Calculated properties

r2SCAN+rVV10 run on C8H12N2S2Zn2 in Cmc2_1 finished: calculated least direct gap slope with log volume = -0.18 eV, hydrostatic bulk modulus = 26.1 GPa
r2SCAN run on LiNb2O5 in Cmcm finished: interband ε2 (0.5 eV) = 3.2, interband ε2 (0.75 eV) = 13, interband ε2 (1 eV) = 14, interband ε2 (1.25 eV) = 9.2, interband ε2 (1.5 eV) = 2.0, interband ε2 (2 eV) = 0.39
r2SCAN+U run on Ag2NiO6Te in P-1 finished: elastic constant (C45) = -0.1 GPa, elastic constant (C46) = 2.4 GPa, elastic constant (C56) = 0.9 GPa
r2SCAN run on CaLaPdSn2 in C2/m finished: states at the Fermi level per eV per atom of its element (Ca 3d) = 0.24, states at the Fermi level per eV per atom of its element (La 5d) = 0.65, states at the Fermi level per eV per atom of its element (La 4f) = 0.075, states at the Fermi level per eV per atom of its element (Pd 4d) = 0.23, states at the Fermi level per eV per atom of its element (Sn 5s) = 0.015, states at the Fermi level per eV per atom of its element (Sn 5p) = 0.41
r2SCAN run on Fe3Ir in Pmmn finished: resistivity times mean free path along worst axis = 21.0 ×10⁻¹⁶ Ω m²
r2SCAN+rVV10 run on C5H11NO5 in Cc finished: nearest neighbours (H–O) = 0.98 Å, nearest neighbours (H–N) = 1.04 Å, nearest neighbours (C–H) = 1.09 Å, nearest neighbours (C–O) = 1.22 Å
HSE06 run on ClH2I3La2 in P3m1 finished: calculated least direct gap = 4.19 eV, calculated band gap with spin-orbit coupling = 3.97 eV, calculated least direct gap with spin-orbit coupling = 3.99 eV
r2SCAN shifted to the HSE06 gap run on F8La2Pb in C2/m finished: refractive index at 589 nm (at 37° from a) = 1.69, refractive index at 589 nm (along b) = 1.72, refractive index at 589 nm (at 15° from c) = 1.72
HSE06 run on Sr3PuTe4 in P4/mmm finished: calculated band gap = 0.00 eV
r2SCAN run on Ba4ScIr3O12 in R-3m finished: field gradient Vzz (Sc) = 0.75 ×10²¹ V/m², field gradient's asymmetry (Sc) = 0.00, quadrupole coupling size (Sc) = 4.00 MHz, highest NQR line (Sc) = 0.858 MHz
r2SCAN+rVV10 run on Cu2PdTe6 in P-31m finished: mean Bader basin volume (Cu) = 13.6 Å³, mean Bader basin volume (Pd) = 18.0 Å³, mean Bader basin volume (Te) = 28.0 Å³
r2SCAN+U run on AlMnO8W2 in P-1 finished: mean Bader charge (Mn) = 1.62 e, mean Bader charge (Al) = 2.60 e, mean Bader charge (W) = 3.02 e, mean Bader charge (O) = -1.28 e
r2SCAN run on Mg4NiGa3 in Pmm2 finished: nearest neighbours (Ni–Ga) = 2.41 Å, nearest neighbours (Ga–Ga) = 2.58 Å, nearest neighbours (Mg–Ni) = 2.66 Å, nearest neighbours (Mg–Ga) = 2.74 Å
r2SCAN run on Co5Sc6 in Immm finished: nearest neighbours (Sc–Co) = 2.66 Å
r2SCAN+U run on Cr2O11Te4 in P2_1/c finished: bulk modulus = 59 GPa
r2SCAN shifted to the HSE06 gap run on Ba2BiTcO6 in I4/m finished: calculated onset above band gap = 0.26 eV, onset of direct absorption at 10 per μm = 2.11 eV, direct absorption at 589 nm = 9.8 per μm, efficiency of an ideal solar cell 0.5 μm thick by direct absorption = 26.3 %
r2SCAN run on IrO8P2Rb in R-3 finished: cohesive energy with spin-orbit coupling = 4.96 eV/atom
r2SCAN+rVV10 run on C11H17NO3S in P-1 finished: field gradient Vzz (N) = -10.1 ×10²¹ V/m², field gradient's asymmetry (N) = 0.40, quadrupole coupling size (N) = 4.97 MHz, highest NQR line (N) = 4.22 MHz, field gradient Vzz (S) = 2.45 ×10²¹ V/m², field gradient's asymmetry (S) = 0.57
r2SCAN run on InRh5S8 in F-43m finished: mean Bader basin volume (In) = 18.9 Å³, mean Bader basin volume (Rh) = 15.4 Å³, mean Bader basin volume (S) = 19.7 Å³
r2SCAN run on Ba3YbRuIrO9 in P63mc finished: sizes of spin moments (with spin-orbit coupling, Yb) = 0.79 μB, sizes of spin moments (with spin-orbit coupling, Ru) = 1.17 μB, sizes of spin moments (with spin-orbit coupling, Ir) = 0.09 μB
r2SCAN run on Sr2CaMg3 in P4/mmm finished: mean Bader charge (Sr) = 1.14 e, mean Bader charge (Ca) = 1.20 e, mean Bader charge (Mg) = -1.16 e
HSE06 run on C15H11N3O4S in P21 finished: calculated band gap = 2.31 eV
r2SCAN run on CCrGaNb in P-3m1 finished: mean interband ε2 from 800 to 2500 nm = 38
r2SCAN run on AuHf3Ni2Zn3 in P-62m (remark: metallic, and in good metals electrons carry most of the heat) finished: bulk over shear modulus = 2.33, longitudinal sound speed = 4.44 km/s, transverse sound speed = 2.32 km/s, mean sound speed = 2.60 km/s, Debye temperature = 307 K, minimum lattice thermal conductivity = 0.80 W/(m K)